Compound; Symmetry; Theory; Result
AgCaLaSSe₂; Cmcm, orthorhombic; PET-MAD-S 1.6 (machine-learned potential); cell volume per atom 25.3 Å³ per atom
beta-copper aluminum oxide; -; M08-SO; computed band gap 5.55 eV